DFT results

[GGA-PBEsol] CsP4F13 [I-4, tetragonal] (remark: doubtful): m_e* = 6.33 m₀
[GLLB-SC] PbHgSe2, 2D slab: m_e* = 0.07 m₀